Calculated properties

r2SCAN with semicore states predicts that an O atom (bonded to 1 In and 2 Ga at 1.79 to 2.13 Å) in amorphous InGaZnO$_{4}$ (pristine, quenched model 4) (remark: such values missed their lab check; a learned potential made the glass) has a quadrupole coupling C_Q of ¹⁷O of -4.30 MHz.